- Ti3TaN4 (space group Pm-3m): RPA on RPBE's orbitals, for r²SCAN+rVV10's lowest face surface energy in the random phase approximation 1.78 J/m²
- CoAl3 (space group C2/m): RPA on RPBE's orbitals, for r²SCAN's lowest face surface energy in the random phase approximation 1.68 J/m²
- PtTlPb (space group P4/nmm): RPA on RPBE's orbitals, for r²SCAN+rVV10's lowest face surface energy in the random phase approximation 0.71 J/m²
- ThZrBi (space group P4/nmm): RPA on RPBE's orbitals, for r²SCAN+rVV10's lowest face surface energy in the random phase approximation 1.33 J/m²